First-principles data

Within HISS, N on O's site near the interface of SiO2 on Si(001) (0.5 Å from interface 2 in a-SiO2, coordinated by 2 Si) (remark: one site in one model; the same calculation in HSE06 missed its lab check) is found to have a thermodynamic transition level ε(0/-1) relative to the Si valence band maximum of 0.20 eV.